Calculated properties

| formula | case | theory | remark | result |
|---|---|---|---|---|
| gas-phase reaction Sn(tBu)(NMe2)3 + NH3 → Sn(NH2)(NMe2)3 + isobutane | - | PBE0-D3(BJ) | not checked against measurements | enthalpy change of the reaction at 298 K -23.1 kJ mol⁻¹; ΔS_rxn at 298 K and 1 bar 27 J/(mol K) |
| gas-phase reaction AlHMe2 + HF → AlMe2F + H2 | - | CCSD(T)//PBE0-D3(BJ) | - | enthalpy change of the reaction at 298 K -184.8 kJ mol⁻¹ |
| gas-phase reaction NbI5 + NH3 → NbI4(NH2) + HI | - | CCSD(T)//PBE0-D3(BJ) | not checked against measurements | enthalpy change of the reaction at 298 K 28.5 kJ mol⁻¹ |
| addition reaction MoO2Br2 + SiH4 → Mo(SiH3O)(OH)Br2 in the gas phase | - | PBE0-D3(BJ)//ωB97X-D3(BJ) | not checked against measurements | ΔH of reaction at 298 K -79.9 kJ mol⁻¹ |
| gas-phase reaction Hf(MeCp)2(CH3)2 + cyclo[NHSiH2NHSiH2] → Hf(cyclo[NSiH2NHSiH2])(MeCp)2(CH3) + CH4 | second reactant: a molecular model of a silazane ring of two Si; surface modeled: silicon nitride | PBE0-D3(BJ)//ωB97X-D3(BJ) | not checked against measurements; a structure keeps a stray imaginary mode | ΔH of reaction at 298 K -138.4 kJ mol⁻¹ |
| gas-phase reaction Y(vinyl)3 → YH(vinyl)2 + C2H2 | - | ωB97M-V//PBE0-D3(BJ) | not checked against measurements | enthalpy change of the reaction at 298 K 193.2 kJ mol⁻¹; reaction free energy at 298 K and 1 bar 152 kJ mol⁻¹; reaction free energy at 500 K and 1 bar 123 kJ mol⁻¹; reaction free energy at 700 K and 1 bar 92 kJ mol⁻¹ |
| gas-phase oxidative addition NbCp(CO)3 + NH3 → NbH(NH2)Cp(CO)3 | - | r2SCAN-D4//ωB97X-D3(BJ) | the same calculation in ωB97M-V missed its lab check on transition metals' reaction enthalpies | ΔH of reaction at 298 K -30.9 kJ mol⁻¹ |
| gas-phase reaction AlCl2F → AlClF + Cl | - | ωB97M-V//PBE0-D3(BJ) | not checked against measurements | molar reaction enthalpy at 298 K 490.0 kJ mol⁻¹ |